Compound	Symmetry	System	Method	Remark	Result
Sn₃Ge₂SiN₈	#160	neutral N vacancy (site 3 of 4), 56-atom cell	DFT-r2SCAN	-	greatest distance moved by any host atom 0.294 angstrom
Y₃In₃SeS₅	#8	-	DFT-PBEsol	-	bulk modulus 39 GPa
RbCl	#160	Ba-for-Rb substitution (site 1 of 2), 1 in 14	r²SCAN+D4	doubtful	substitutional energy 0.87 eV
ordered PtS₀.₈Se₁.₂	#156	neutral Li interstitial, 60-atom cell	rVV10	-	DOS within ~0.4 eV of E_F 0.280 states/eV per atom
Rb₂AgCl₇	#12	neutral Rb vacancy, 40-atom cell	DFT-HSE06	doubtful: the result may have an error that comes from the set-up or the analysis	calculated widest band gap in the vicinity of the Fermi level 1.493 eV
Ge2N2O	Cmc21	Re substituting for Ge, 8.33% Re	DFT-r2SCAN	-	total spin moment per cell 1 μB; highest spin magnetic moment among all atomic sites 0.445 μB
CdHg4SSe4	I-4m2	-	DFT-PBEsol	-	atomic volume 28.0 Å3/atom
Hf₃Ta₂NbC₆	#156	-	DFT-PBEsol	-	DOS within ~0.4 eV of E_F 0.257 states/eV per atom